Relaxed structures from a DFT study of S on C's site next to S on C's site in SiC (P63mc); 4H polytype

They can include metastable forms, forms that only their symmetry keeps from distorting, and reference structures, such as a clean host or a free molecule. Many lattices were held, and may come from another functional. Learned potentials proposed many of the starting structures, and made any amorphous part.

A supercell with the defect (46 C, 2 S and 48 Si atoms), relaxed in r2SCAN:
96
Lattice="9.2337 5.3311 0 -9.2337 5.3311 0 0 5.3311 10.0772" pbc="T T T"
Si 4.616 2.672 0.008
Si -6.149 5.336 0.008
Si 3.072 5.335 0.008
Si 1.539 8.004 0.009
C -3.194 5.361 1.81
C 0.115 5.363 1.803
C -1.54 8.053 1.842
S -1.546 2.727 1.911
C 1.577 2.668 1.884
C -6.169 5.335 1.897
C 3.085 5.335 1.897
C 6.135 5.31 1.884
C -4.608 8.001 1.893
C 1.528 8.005 1.898
C 4.571 7.998 1.882
C 0.017 10.646 1.887
Si -4.643 4.443 2.504
Si 1.561 4.444 2.505
Si 4.607 4.42 2.533
Si -1.537 5.158 2.511
Si -6.119 7.101 2.526
Si -3.035 7.121 2.529
Si -0.044 7.12 2.526
Si 3.038 7.102 2.528
Si -1.541 9.78 2.509
Si 1.549 9.755 2.535
Si 0.218 1.659 2.6
Si 5.928 6.984 2.594
C 1.577 4.437 4.408
C -6.153 7.104 4.418
C -3.106 7.131 4.427
C 0.029 7.135 4.425
C 3.075 7.103 4.42
C 6.066 7.062 4.41
C -1.539 9.73 4.391
C -4.604 9.761 4.424
C 1.529 9.766 4.425
C 4.581 9.765 4.407
C 0.086 12.396 4.418
S -1.532 4.344 4.463
Si 3.118 5.337 5.045
Si -1.539 7.984 5.034
Si 3.04 10.669 5.045
Si -3.295 5.446 5.128
Si 0.223 5.453 5.129
Si -7.674 7.996 5.056
Si -4.64 8.012 5.051
Si 1.561 8.015 5.052
Si 4.594 7.993 5.055
Si -3.034 10.643 5.085
Si -0.043 10.642 5.086
Si 7.69 7.397 5.257
C -4.636 7.992 6.933
C -1.54 7.992 6.927
C 1.558 7.995 6.934
C 4.615 7.999 6.93
C -6.156 10.664 6.927
C 3.078 10.663 6.928
C 1.54 13.332 6.93
C 0.03 5.341 6.953
C -3.112 10.634 6.956
C 0.034 10.637 6.959
C 6.127 10.669 6.952
C -1.536 13.352 7.001
Si -1.541 6.202 7.529
Si -3.11 8.882 7.539
Si 0.028 8.885 7.538
Si -1.541 11.524 7.501
Si 1.565 6.233 7.577
Si -6.16 8.898 7.568
Si 3.08 8.896 7.568
Si 6.148 8.887 7.568
Si -4.627 11.547 7.558
Si 1.545 11.549 7.558
Si 4.589 11.563 7.577
Si 0.008 14.22 7.57
C -1.541 6.193 9.424
C -3.096 8.885 9.427
C 0.016 8.884 9.427
C 6.142 8.891 9.448
C -1.541 11.546 9.441
C -4.632 11.568 9.439
C 1.553 11.57 9.439
C 1.544 6.227 9.463
C -6.16 8.898 9.456
C 3.079 8.896 9.458
C 4.608 11.559 9.462
C 0.012 14.223 9.451
Si -1.541 7.991 9.815
Si -3.097 10.673 10.03
Si 0.019 10.676 10.027
Si -1.539 13.338 10.05
Si -4.632 8.002 10.07
Si 1.553 8 10.071
Si -9.222 10.653 10.074
Si 6.143 10.653 10.073

A supercell with the defect (46 C, 2 S and 48 Si atoms), relaxed in HSE06:
96
Lattice="9.2337 5.3311 0 -9.2337 5.3311 0 0 5.3311 10.0772" pbc="T T T"
Si 4.615 2.673 0.007
Si -6.149 5.337 0.008
Si 3.071 5.336 0.008
Si 1.539 8.005 0.008
C -3.193 5.363 1.812
C 0.115 5.366 1.805
C -1.54 8.052 1.843
S -1.547 2.726 1.912
C 1.576 2.668 1.884
C -6.169 5.335 1.897
C 3.085 5.335 1.898
C 6.134 5.309 1.884
C -4.61 8.003 1.892
C 1.53 8.007 1.897
C 4.571 7.998 1.882
C 0.017 10.645 1.886
Si -4.643 4.443 2.505
Si 1.561 4.445 2.506
Si 4.606 4.42 2.532
Si -1.537 5.169 2.519
Si -6.119 7.102 2.525
Si -3.04 7.125 2.527
Si -0.04 7.124 2.524
Si 3.038 7.103 2.528
Si -1.541 9.781 2.509
Si 1.55 9.755 2.534
Si 0.217 1.658 2.6
Si 5.928 6.983 2.594
C 1.576 4.436 4.408
C -6.154 7.103 4.417
C -3.106 7.131 4.425
C 0.029 7.136 4.423
C 3.076 7.102 4.419
C 6.067 7.06 4.411
C -1.539 9.731 4.392
C -4.606 9.759 4.423
C 1.53 9.765 4.425
C 4.581 9.764 4.407
C 0.085 12.394 4.419
S -1.532 4.343 4.465
Si 3.117 5.336 5.044
Si -1.539 7.983 5.032
Si 3.04 10.668 5.044
Si -3.295 5.447 5.127
Si 0.223 5.454 5.128
Si -7.674 7.995 5.056
Si -4.641 8.011 5.05
Si 1.562 8.015 5.051
Si 4.594 7.992 5.056
Si -3.038 10.639 5.084
Si -0.039 10.639 5.085
Si 7.69 7.39 5.259
C -4.636 7.992 6.933
C -1.54 7.992 6.928
C 1.557 7.995 6.934
C 4.614 7.999 6.931
C -6.156 10.664 6.927
C 3.078 10.663 6.928
C 1.541 13.332 6.931
C 0.03 5.341 6.953
C -3.111 10.635 6.956
C 0.033 10.638 6.958
C 6.127 10.669 6.952
C -1.536 13.35 7.001
Si -1.541 6.201 7.529
Si -3.11 8.882 7.539
Si 0.027 8.885 7.538
Si -1.541 11.523 7.506
Si 1.565 6.233 7.577
Si -6.159 8.898 7.568
Si 3.08 8.896 7.567
Si 6.148 8.887 7.567
Si -4.627 11.547 7.557
Si 1.545 11.549 7.557
Si 4.589 11.563 7.577
Si 0.008 14.22 7.569
C -1.541 6.192 9.423
C -3.096 8.885 9.428
C 0.016 8.884 9.428
C 6.142 8.891 9.447
C -1.541 11.546 9.443
C -4.632 11.568 9.439
C 1.553 11.57 9.439
C 1.544 6.228 9.463
C -6.159 8.898 9.456
C 3.079 8.897 9.458
C 4.608 11.559 9.462
C 0.012 14.223 9.45
Si -1.541 7.99 9.814
Si -3.097 10.674 10.031
Si 0.019 10.676 10.029
Si -1.539 13.338 10.049
Si -4.632 8.002 10.07
Si 1.553 8 10.071
Si -9.222 10.653 10.073
Si 6.143 10.652 10.072

A supercell with the defect (46 C, 2 S and 48 Si atoms), relaxed in PBEsol:
96
Lattice="9.2337 5.3311 0 -9.2337 5.3311 0 0 5.3311 10.0772" pbc="T T T"
Si 4.612 2.676 0.003
Si -6.149 5.338 0.005
Si 3.071 5.336 0.007
Si 1.54 8.009 0.004
C -3.192 5.372 1.821
C 0.113 5.374 1.813
S -1.553 2.734 1.922
C 1.573 2.671 1.882
C -6.169 5.337 1.894
C 3.084 5.337 1.895
C 6.138 5.303 1.882
C -4.616 8.004 1.89
C -1.541 8.03 1.86
C 1.532 8.01 1.895
C 4.569 8.001 1.879
C 0.011 10.643 1.886
Si -4.648 4.442 2.504
Si 1.563 4.443 2.506
Si 4.604 4.424 2.53
Si -1.536 5.073 2.486
Si -6.127 7.1 2.525
Si -3.061 7.13 2.526
Si -0.02 7.129 2.521
Si 3.043 7.101 2.53
Si -1.542 9.776 2.511
Si 1.552 9.762 2.531
Si 0.227 1.653 2.608
Si 5.911 6.971 2.599
C 1.581 4.427 4.404
C -6.155 7.1 4.414
C -3.097 7.131 4.418
C 0.025 7.141 4.414
C 3.078 7.098 4.418
C 6.075 7.052 4.423
C -1.537 9.743 4.401
C -4.609 9.751 4.421
C 1.538 9.761 4.423
C 4.582 9.754 4.403
C 0.076 12.389 4.433
S -1.523 4.354 4.478
Si 3.114 5.336 5.049
Si -1.537 7.985 5.034
Si 3.049 10.669 5.047
Si -3.314 5.454 5.136
Si 0.255 5.472 5.139
Si -7.672 7.992 5.06
Si -4.641 8 5.052
Si 1.564 8.006 5.053
Si 4.592 7.989 5.06
Si -3.061 10.625 5.075
Si -0.015 10.624 5.078
Si 7.688 7.471 5.227
C -4.634 7.992 6.932
C -1.541 7.991 6.928
C 1.556 7.997 6.934
C 4.613 8 6.932
C -3.098 10.643 6.946
C -6.152 10.662 6.928
C 3.077 10.661 6.928
C 1.541 13.334 6.932
C 0.028 5.337 6.958
C 0.022 10.646 6.951
C 6.131 10.663 6.957
C -1.535 13.334 6.995
Si -1.541 6.197 7.53
Si -3.109 8.885 7.537
Si 0.025 8.888 7.536
Si -1.541 11.522 7.535
Si 1.566 6.232 7.572
Si -6.157 8.901 7.569
Si 3.078 8.898 7.569
Si 6.149 8.887 7.57
Si -4.626 11.547 7.553
Si 1.544 11.551 7.553
Si 4.589 11.561 7.573
Si 0.007 14.221 7.572
C -1.542 6.197 9.427
C -3.101 8.893 9.427
C 0.017 8.891 9.427
C 6.143 8.889 9.45
C -4.632 11.572 9.437
C 1.553 11.575 9.437
C 1.542 6.231 9.461
C -6.161 8.9 9.454
C 3.079 8.899 9.457
C -1.542 11.548 9.45
C 4.608 11.561 9.461
C 0.008 14.223 9.453
Si -1.543 7.998 9.805
Si -3.102 10.675 10.032
Si 0.023 10.677 10.029
Si -4.633 8.005 10.068
Si 1.552 8.004 10.069
Si -9.224 10.656 10.073
Si 6.144 10.654 10.071
Si -1.539 13.341 10.058

A supercell with the defect (46 C, 2 S and 48 Si atoms), relaxed in RPBE:
96
Lattice="9.2337 5.3311 0 -9.2337 5.3311 0 0 5.3311 10.0772" pbc="T T T"
Si 4.614 2.675 0.006
Si -6.149 5.338 0.006
Si 3.071 5.336 0.007
Si 1.54 8.007 0.007
C -3.195 5.366 1.816
C 0.116 5.367 1.808
S -1.55 2.738 1.919
C 1.576 2.67 1.881
C -6.171 5.336 1.895
C 3.086 5.336 1.896
C 6.138 5.306 1.882
C -4.612 8.003 1.892
C -1.541 8.04 1.852
C 1.53 8.008 1.897
C 4.569 8.001 1.879
C 0.012 10.644 1.886
Si -4.647 4.442 2.504
Si 1.564 4.443 2.505
Si 4.606 4.424 2.532
Si -1.536 5.114 2.503
Si -6.124 7.1 2.525
Si -3.05 7.126 2.526
Si -0.03 7.124 2.523
Si 3.042 7.101 2.529
Si -1.541 9.778 2.51
Si 1.55 9.76 2.533
Si 0.223 1.656 2.604
Si 5.919 6.978 2.596
C 1.579 4.429 4.404
C -6.154 7.101 4.415
C -3.1 7.132 4.421
C 0.025 7.139 4.417
C 3.077 7.1 4.418
C 6.07 7.058 4.417
C -1.538 9.738 4.397
C -4.607 9.755 4.422
C 1.534 9.763 4.424
C 4.581 9.758 4.403
C 0.081 12.393 4.426
S -1.528 4.341 4.478
Si 3.114 5.337 5.047
Si -1.538 7.984 5.033
Si 3.046 10.669 5.046
Si -3.307 5.451 5.132
Si 0.241 5.463 5.135
Si -7.672 7.993 5.058
Si -4.641 8.004 5.052
Si 1.562 8.009 5.053
Si 4.592 7.991 5.058
Si -3.051 10.632 5.078
Si -0.025 10.631 5.081
Si 7.689 7.435 5.243
C -4.635 7.992 6.933
C -1.541 7.991 6.928
C 1.557 7.996 6.935
C 4.614 8 6.932
C -6.154 10.663 6.928
C 3.077 10.661 6.928
C 1.541 13.334 6.931
C 0.028 5.338 6.957
C -3.104 10.64 6.951
C 0.027 10.643 6.954
C 6.13 10.665 6.956
C -1.535 13.343 7.001
Si -1.541 6.199 7.53
Si -3.109 8.884 7.538
Si 0.026 8.887 7.537
Si -1.541 11.523 7.523
Si 1.565 6.232 7.573
Si -6.158 8.9 7.569
Si 3.079 8.898 7.569
Si 6.148 8.887 7.57
Si -4.626 11.547 7.555
Si 1.545 11.55 7.555
Si 4.589 11.562 7.574
Si 0.008 14.221 7.572
C -1.541 6.194 9.427
C -3.099 8.89 9.428
C 0.017 8.888 9.427
C 6.143 8.89 9.449
C -1.541 11.547 9.446
C -4.632 11.571 9.438
C 1.554 11.573 9.438
C 1.543 6.229 9.461
C -6.161 8.9 9.455
C 3.08 8.898 9.457
C 4.608 11.56 9.461
C 0.011 14.222 9.453
Si -1.542 7.995 9.808
Si -3.1 10.674 10.03
Si 0.022 10.677 10.027
Si -4.633 8.004 10.068
Si 1.553 8.003 10.069
Si -9.223 10.655 10.073
Si 6.144 10.653 10.071
Si -1.539 13.34 10.053
